Computed values

With r²SCAN, we obtain for orthorhombic Fe6Hf5Sc (space group #71) a states at Fermi level with spin-orbit coupling of 0.19 per eV per atom and a cohesive energy with spin-orbit coupling of 5.26 eV/atom.
Calculations on tetragonal Zn4PtPd5 (space group #123) with r²SCAN yield a states at Fermi level with spin-orbit coupling of 0.33 per eV per atom.